Simulation summary

an extra Cu atom in amorphous Hf2Si2O5N2, charge +1, mean over cells by RPA on r2SCAN's orbitals (remark: not checked against measurements; a learned potential made the glass; from 1 of 2 cells) => change from r2SCAN in the barrier to migrate 10 Å from its lowest site 0.00 eV
an extra Li atom in amorphous ZrSiO4, charge +1, mean over cells by RPA on r2SCAN's orbitals (remark: not checked against measurements; a learned potential made the glass; from 1 of 2 cells) => change from r2SCAN in the barrier to migrate 10 Å from its lowest site 0.01 eV